[MACE-MPA-0 (machine-learned potential)] tetragonal MnCoAs (P4/nmm, tetragonal), -1% biaxial strain in the (001) plane: energy relative to the unstrained cell = 1.522 meV/atom, mean in-plane stress, positive in tension = -1.783 GPa
[GFN1-xTB (tight binding)] InAlP2 (P3m1), -0.5% biaxial strain in the (0001) plane: energy relative to the unstrained cell = 0.516 meV/atom, mean in-plane stress, positive in tension = -0.677 GPa
[DFT (PBE)] cubic ordered Sc₀.₂₅Al₀.₇₅N (Pm-3m, cubic), +1% uniaxial strain along [110]: energy relative to the unstrained cell = 1.298 meV/atom, uniaxial stress, positive in tension = 4.408 GPa
[CHGNet 0.3.0 (machine-learned potential)] rhombohedral BiFeO3 (R3c), +1.5% biaxial strain in the (0001) plane: energy relative to the unstrained cell = 3.067 meV/atom, mean in-plane stress, positive in tension = 2.604 GPa
[PET-OMAD-S (machine-learned potential)] trigonal Ti₄Al₂CN (P-3m1, trigonal), -3.6% biaxial strain in the (10-10) plane: energy relative to the unstrained cell = 34.61 meV/atom, mean in-plane stress, positive in tension = -12.37 GPa
[DFT (PBEsol)] monoclinic PbCd₅S₂Se₄ (Cm, monoclinic), -1.5% uniaxial strain along [010]: energy relative to the unstrained cell = 0.888 meV/atom, uniaxial stress, positive in tension = -0.605 GPa
[DFT-LDA] monoclinic ordered CdSe₀.₃₇₅Te₀.₆₂₅ (Pm, monoclinic), -3.6% uniaxial strain along [010]: energy relative to the unstrained cell = 5.980 meV/atom, uniaxial stress, positive in tension = -1.630 GPa
[DFT (PBEsol)] beta-gallium(III) selenide, -0.75% biaxial strain in the (001) plane: energy relative to the unstrained cell = 0.903 meV/atom, mean in-plane stress, positive in tension = -0.621 GPa
[Stillinger-Weber (force field)] rhombohedral ordered Cd₀.₄Zn₀.₆S₀.₆Te₀.₄ (R3m, rhombohedral), +1% biaxial strain in the (11-20) plane: energy relative to the unstrained cell = 2.009 meV/atom, mean in-plane stress, positive in tension = 1.263 GPa
[DFT (PBEsol)] monoclinic ordered Sn₀.₁₂₅Si₀.₈₇₅C (Cm, monoclinic), -1% biaxial strain in the (001) plane: energy relative to the unstrained cell = 3.663 meV/atom, mean in-plane stress, positive in tension = -5.335 GPa
[DFT (PBEsol)] delafossite silver indium oxide (R-3m, rhombohedral), -1.2% biaxial strain in the (10-10) plane: energy relative to the unstrained cell = 3.459 meV/atom, mean in-plane stress, positive in tension = -3.209 GPa
[PET-OMat-S (machine-learned potential)] CuPt-ordered In2AsSb (R3m), +0.8% biaxial strain in the (11-20) plane: energy relative to the unstrained cell = 1.101 meV/atom, mean in-plane stress, positive in tension = 0.653 GPa